Calculated properties

At the DFT (PBEsol) level, the band of the wag of SiH2 bonded to Cl and Sn (one mode per cell) at the reacting site after the step SiH2Cl2(g) → SiH2Cl* + Cl* (at the two atoms of one dimer (bare Si and bare Sn)) on otherwise H-covered Si(001)-2×1 (2.4 nm² cell) (remark: the product may have lower forms) shows a harmonic wavenumber of 742 cm-1.
According to r2SCAN-D4//ωB97X-D3(BJ), the gas-phase dissociation CoCp(CO)2 → Co(CO)2 + Cp (remark: not checked against measurements) has a bond dissociation energy (BDE) at 0 K of 3.78 eV.